Simulation summary

| crystal | system | functional | remark | result |
|---|---|---|---|---|
| o-phase Hf0.5Zr0.5O2(100) on an amorphous Al2O3 layer | O atom (bonded to 3 Al at 1.76 to 1.98 Å; 2.6 Å from the defect's centre; 2.0 Å into the amorphous Al2O3 from the interface) at interstitial H (charge +1; 1.5 Å into the amorphous Al2O3 from the interface) in a stack | r2SCAN ΔSCF on HSE06 geometries | atoms' shifts narrowly missed their lab check; one small model of the interface; the alloy is an ordered stand-in; includes this model's interface dipole | core-level O 1s binding-energy shift (relative to the mean line inside the orthorhombic Hf0.5Zr0.5O2 without the defect) 0.62 eV |
| low quartz (silicon(IV) oxide) | Mg_Si-N_O, charge -1, spin 1, about C1 symmetry, nucleus: Mg with 3 O at 1.84 to 1.86 Å and 1 N at 2.12 Å, part of the defect, 2.12 Å from the atom with the most spin | r2SCAN on HSE06 geometries | the isotropic part lacks core polarization | isotropic part of the ²⁵Mg hyperfine tensor 1.77 MHz; magnesium-25 anisotropic HFCC b defined by A∥ = a_iso + 2b -0.35 MHz |
| one Na atom on free-standing monolayer 1T-PtS2 with one S vacancy in the upper face | where it lands from above | r2SCAN+rVV10 | - | Bader charge on the Na atom 0.90 e; Na magnetic moment (Hirshfeld) 0.00 μ_B; net spin moment 1 μ_B; nearest-neighbor Na–Pt distance 2.99 Å |
| second transition state in the aqueous cleavage of the Sn-N bond of Sn(OH)3-NHSn(OH)3 (a cluster model of the oxidised surface of a nitride of Sn) by H2O2 (keeping its O-O bond) | 3 further explicit waters, etchant at 1 mol/L, a path on which the metal first binds the new group; at this point: Sn-N breaks | B3LYP-D4/C-PCM | - | internuclear distance of the scissile Sn–N bond to the leaving group 3.286 Å; imaginary frequency magnitude 98 1/cm |
| S-for-Ni substitution at the (101) twin interface in MnP-type NiSi | area per solute atom of 1.01 nm² | RPBE | not checked against measurements; the fracture surfaces are metastable | change in ideal work of separation per segregant atom, Rice-Wang thermodynamic model, segregant at its most favourable site on either fracture surface (negative if embrittling) -2.54 eV |
| anatase-type TiO2 doped with 2 Ti-site In and 2 O-site Cl per 8 formula units | most stable of the configurations tested, unstressed, monoclinic Cm | GGA-PBEsol | not checked against measurements; the anatase cell is probably only metastable | min. optical phonon freq. at Γ (24 atoms/cell, no NAC) 54 1/cm; frequency of the highest zone-center optical mode (24 atoms per cell, no LO/TO splitting) 862 1/cm |
| N2 on θ = 0.25 ML O (hcp hollows, 2×2) on Ru(0001) | intact molecule, surface coverage 0.99 nm^-2 | r2SCAN+rVV10 | not checked against measurements | energy of adsorption, negative when adsorption is favorable -0.95 eV |
| antimony cluster (n = 5) on a bare alpha-phase Al2O3(0001) substrate | before reaction with the surface | r2SCAN+rVV10 | this method missed its lab check; the flat form isn't level | energy of the heaped or upright form less the flat-lying form 0.16 eV |